compound & space group & case & theory & remark & result \\
\hline
substitutional N at the O site in a-InGaZnO with In:Ga:Zn = 3:1:1 & - & charge -1, as a nitride ion, with N bonded to In at 2.07 Å, In at 2.17 Å, In at 2.17 Å, In at 2.23 Å & r2SCAN meta-GGA & a learned potential made the glass & highest defect-mode frequency in the harmonic, fixed-host approximation 683 cm-1; Bader charge q_Bader of that N -1.51 e \\
gaseous HfCp2F2 & - & name: bis(cyclopentadienyl)difluorohafnium & ωB97M-V//ωB97X-D3(BJ) & not checked against measurements; more diffuse functions might bind the anion more; the ion is at best metastable & first VDE of the corresponding monoanion 0.14 eV \\
cubic AlP & - & interstitial oxygen, μ_i = μ_i(pure element) for every species & r²SCAN with HSE06 band edges & a lower state may be missing; not checked against measurements & E_form (E_F at midgap) -1.91 eV; defect charge state q (E_F at midgap) 0.00 e \\
post-reaction complex of the ligand exchange AlH(CH3)2 + Al(C2H5)3 → AlH(C2H5)(CH3) + Al(C2H5)2(CH3) in the gas phase & - & multiplicity: singlet & ωB97X-D3(BJ) & - & entropy relative to the separated reactants at 298 K and 1 bar -190.2 J/(mol K); internuclear distance R(Al–Al) of the extra bond between the two reacting species 2.57 Å; additional inter-reactant Al–Al bond order (Mayer) 0.27; hydrogen–aluminum interatomic distance for the additional bond joining the reactants 1.73 Å; MBO(H–Al) for the additional bond between reactants 1 and 2 0.46; Hirshfeld charge of the first reactant fragment 0.10 e \\
amorphous WO3 with 4.1 OH per nm² (a model of tungsten's native oxide) & - & reaction RuCp2 → C10H9Ru* + H* (by C-H scission; RuCp2 = bis(cyclopentadienyl)ruthenium), 1.46 nm² cell, gas at 10 Pa & transition-state theory on optB88-vdW//r²SCAN+rVV10 & r2SCAN+rVV10 missed its lab check on sticking probabilities; one patch of a glass that a learned potential made; with estimated vibrations & log10 of the first-order rate constant for reaction of the adsorbed species, in s⁻¹, at 250 °C -1.4 \\
A-La2O3 & - & copper-for-lanthanum substitution, lowest-energy configuration for each charge state & HSE06 hybrid DFT & the supercell may bias an open shell's anisotropy; it may have changed its form; not checked against measurements & (0/-1) charge transition level above the VBM at -2% biaxial strain in the (001) plane 1.365 eV \\
2H-WS2 & P63/mmc & interstitial H, 2H polytype, at the measured lattice, charge -1, atom: S with 1 H at 1.47 Å and 3 W at 2.42 to 2.71 Å, 1.5 Å from the defect & r²SCAN ΔSCF & such values missed their lab check, which had only other elements & S 2p core-level shift (CLS) referenced to the ideal bulk crystal -0.13 eV; initial-state contribution to the S 2p core-level shift relative to the perfect crystal -0.14 eV; final-state contribution to the S 2p core-level shift relative to the perfect crystal 0.01 eV \\
polar orthorhombic (Pca2_1) ZrO2, Y on 12.5% of cation sites, Ge on 6.25% of cation sites, compensating O vacancies on 3.12% of O sites & - & at zero stress, single quasirandom Zr26Y4Ge2O62 supercell without domain walls, tensor axes: 1 long axis, 3 along P (P = 0 in fluorite) & r²SCAN+rVV10 & the polar phase is strongly distorted & unrelaxed-ion elastic constant C33 418 GPa \\
gaseous Mo(EtCp)(CO)2(NO) & - & name: dicarbonyl(ethylcyclopentadienyl)(nitrosyl)molybdenum & ωB97M-V//ωB97X-D3(BJ) & - & energy change on structural relaxation of the cation after vertical ionization -0.34 eV; energy change of the anion on relaxation from the neutral geometry -0.56 eV \\
C15 LaRh2 & - & cell and coordinates from the r²SCAN meta-GGA & r²SCAN + Boltzmann transport with a constant mean free path & this method missed its lab check & ordinary R_H (295 K, B → 0) 2.38 ×10⁻¹⁰ m³/C \\
α-Ge & - & interstitial silicon, μ_i = μ_i(pure element) for every species & rev-vdW-DF2 with HSE06 band edges & an unsure finite-size correction; a lower state may be missing; not checked against measurements & E_form (E_F at midgap) 3.46 eV; defect charge state q (E_F at midgap) 0.00 e \\
hexagonal GaN & - & defect pair of a silicon-for-gallium substitution and a vacant gallium site, charge -1, spin 1/2, about C1 symmetry, nucleus: N with 4 Ga at 1.94 to 1.96 Å, 2.97 Å from the atom with the most spin & HSE06 hybrid DFT & - & principal component of A(¹⁴N) with the smallest absolute value 2.72 MHz; ¹⁴N principal hyperfine coupling constant (middle by magnitude) 2.73 MHz; largest-magnitude principal component of the nitrogen-14 hyperfine interaction 8.73 MHz; core polarisation term of the ¹⁴N isotropic HFCC -1.87 MHz \\
gas-phase ion-pair formation e⁻ + SiBr(NMe2)3 → Si(NMe2)3⁺ + Br⁻ + e⁻ & - & - & PBE0-D3(BJ)//ωB97X-D3(BJ) & not checked against measurements & thermochemical onset at 0 K 6.02 eV \\
bare W(110) & - & C atom (in C8H10O2Ru; bonded to 3 C and Ru; one of 2 alike) of the adsorbed product of the step Ru(dmbd)(CO)3 → Ru(dmbd)(CO)2* + CO* (dmbd = 2,3-dimethylbutadiene), coverage 0.88 per nm² & r²SCAN ΔSCF on r²SCAN+rVV10 geometries & not checked against measurements; the product may have lower forms & initial-state part of the C 1s shift (relative to C bonded to 3 C and Ru in gaseous Ru(dmbd)(CO)3, after adding the adsorbate-free surface's work function) 0.40 eV \\
clean w-ZnO(10-10) & - & reaction Zn* + 2 HCl(g) + 2 pyridine(g) → Zn vacancy holding 2 H + ZnCl2(py)2(g) (py = pyridine) at a top Zn atom (originally bonded to 3 O), 1.34 nm² supercell & HSE06-D3(BJ)//r²SCAN+rVV10 & not checked against measurements & energy change of the overall reaction per etched atom -3.26 eV \\
Mg/O co-substituted wurtzite Al0.67Sc0.33N (4.17% of cation sites Mg, 4.17% of anion sites O) & - & stress-free, Al30Sc16Mg2N46O2 SQS supercell, one configuration, monodomain & GGA-PBEsol & not checked against measurements & stiffness coefficient C11 289 GPa; stiffness coefficient C12 150 GPa; stiffness coefficient C13 132 GPa; stiffness coefficient C33 161 GPa; stiffness coefficient C44 99 GPa \\
the first intermediate in the aqueous cleavage of the Si-O bond of Si(OH)3-OSn(OH)3 (a cluster model of a silicate of Sn) by H3PO4 & - & 3 further explicit waters, etchant at 1 mol/L, associative path; at this point: adduct & B3LYP-D4/C-PCM & - & interatomic distance r(Si-O) for the bond to the departing group 1.637 Å \\
a-SiO2 (4.1 OH/nm²) & - & reaction Ru(tmm)(CO)3 → Ru(tmm)(CO)2* + CO (Ru(tmm)(CO)3 = tricarbonyl(trimethylenemethane)ruthenium) at a full inhibitor layer of (tert-butyl)(dimethylamino)dimethylsilane (bound by SiMe2(tBu)(NMe2) + H* → SiC6H15* + C2H7N; 2.1 per nm²), surface cell area 1.45 nm² & optB88-vdW//r²SCAN+rVV10 & not checked against measurements; from a constrained structure, not a true saddle; one patch of a glass that a learned potential made; the slab has a lower form & apparent activation energy relative to the separated reactants 1.24 eV; activation energy from the adsorbed state 2.14 eV; transition-state energy difference between the inhibited and uninhibited surfaces (inhibited − uninhibited, each at its best site) 0.53 eV \\
antipolar o-phase of ZrO2 with space group P 2_1/b 2_1/c 2_1/a (Pbca) & - & epitaxially strained to the (001) plane of the polar phase at +3% biaxial strain, in its own lowest-energy orientation & r²SCAN+rVV10 & - & effective coordination number (ECN) of Zr 6.8; mean bond distance of Zr to its bonded neighbours 2.170 Å; effective coordination number (ECN) of O 3.4; mean bond distance of O to its bonded neighbours 2.167 Å \\
amorphous form of InGaZnO4 & - & O atom (bonded to 3 In and 1 Zn; 2.74 Å from the defect) at interstitial H (charge +1; as a hydroxyl; nearest metals Zn at 2.3 Å, Zn at 2.5 Å, In at 2.5 Å, In at 2.6 Å and In at 2.8 Å) & HSE06 on r²SCAN geometries & such values missed their lab check; a learned potential made the glass & ¹⁷O C_Q -2.98 MHz \\
cyclo[C(CH)CHCHCHCH](ads) on Ir(111) & - & - & rev-vdW-DF2 & this method missed its lab check & E_form using CH4 gas and H2 gas as references 5.20 eV \\
wurtzite Al0.75Sc0.25N doped with Hf (18.8% of cation sites), charge-compensated by cation vacancies (6.25% of cation sites) & - & zero stress, one Al24Sc12Hf9N48 special quasirandom structure (SQS) & r²SCAN+rVV10 & - & mass density ρ 5.112 g/cc; ω_eff,⊥ of the polar phonons (⊥ c) 581 cm-1; effective frequency of polar phonons polarized along c 300 cm-1 \\
the reaction MoO2Br2* → MoO2Br* + Br* on Mo(110) precovered with 10.7 O per nm² & - & 1.12 nm² cell & harmonic transition-state theory on r²SCAN+rVV10//rev-vdW-DF2 & the same calculation in rev-vdW-DF2 missed its lab check on clean surfaces' barriers; the layer rearranges into a higher form than its reference, and a lower one may exist; the layer has a lower arrangement that the search missed; the barrier may be too high, as the path starts above the reactants' lowest state & log10 of the reverse reaction rate per site in s⁻¹ at unit coverages and 300 °C 1.7 \\
diamond cubic Si & Fd-3m, No. 227 & defect pair of a substitutional gold dopant and interstitial fluorine, charge 0, spin 1, about Cs symmetry, nucleus: Si with 3 Si at 2.33 to 2.34 Å and 1 Au at 2.43 Å, with the most spin, mean of 3 alike & HSE06 hybrid DFT & the ground state is unsure & Voronoi spin population of the atom 0.291 electrons; local s-channel spin population (PAW-sphere projection) 0.013 electrons; p-projected spin magnetization within the atom's PAW sphere 0.108 electrons; integrated d spin density inside the atomic PAW sphere 0.003 electrons \\